Calculated properties

HSE06 hybrid DFT run on MgYNO (space group Pmc21) finished: V/N = 14.3 Å^3/atom
TASK run on Ge3HfO8 (space group P2/m, #10) finished: theoretical VBM–CBM gap = 2.95 eV